DFT results

The (010) face of Mg₃SeTe₂ [Cc, monoclinic] (film thickness 20.0 Å) was studied in WC, where its EA equals 3.23 eV.

Within r²SCAN+rVV10, the point defect V_Ru⁰ in Al₂Ni₂PtRu [P4mm, tetragonal] (supercell size: 24 atoms) is found to have an average DOS within approximately ±0.4 eV of the Fermi level of 0.734 states/eV per atom.

Within BEEF-vdW, the (001) face of PbO₂ [Pnma, orthorhombic] (film thickness 14.1 Å) (remark: doubtful: the cells may differ in a second way, such as a distortion that only some of them made, so their differences needn't come from the stated change) is found to have a valence band maximum below the vacuum level of 8.14 eV.

The point defect P_Mg (site 2 of 2) in β-MoMgO₄ (site fraction 1/4) was studied in BLYP, where its total magnetization of the cell equals 0.999 μB and its largest atomic spin magnetic moment equals 0.319 μB.

The (100) face of TcSrO₃ [C2/m, monoclinic] (film thickness 12.2 Å) was studied in HSE, where its valence band maximum below the vacuum level equals 4.21 eV.

The (112̄0) face of GaZnMg [P6̄m2, hexagonal] (film thickness 6.5 Å) was studied in HSEsol, where its computed Eg equals 0.00 eV.

Within r²SCAN, Sc4Zn3Si [R-3m] is found to have an average DOS within approximately ±0.2 eV of the Fermi level of 0.630 states/eV per atom.

NbAgO₃ [P2₁/c, monoclinic] was studied in SevenNet-0 (machine-learned potential), where its heat of formation equals -1.80 eV/atom.